| formula | symmetry | system | functional | spin population summed over all Hf atoms [electrons] | spin population summed over all O atoms [electrons] | spin population summed over all Ru atoms [electrons] |
|---|---|---|---|---|---|---|
| monoclinic HfO2 | P21/c | Ru on Hf's site, charge 0, spin 1, about C1 symmetry | PBEsol on HSE06 geometries | 0.04 | 0.54 | 1.43 |